Simulation summary

compound & space group & case & theory & highest stable charge q [e] & q_min (lowest stable charge state) [e] \\
\hline
zinc-blende GaAs & F-43m & Cl on As's site & r2SCAN with HSE06 band edges & 2 & 0.00 \\